Q: What does r²SCAN give for F at an O vacancy near the interface of SiO2 with relaxed Si0.5Ge0.5(001) (0.0 angstroms inside the SiO2 (amorphous) from interface 1) (remark: one site in one model; a metastable level in HSE06; its depth differs with its charge; the same calculation in HSE06 missed its lab check)?
A: The E_t − E_v (+1/0), Si0.5Ge0.5 is 0.26 eV and the E_t − E_v (0/-1), Si0.5Ge0.5 is 0.31 eV.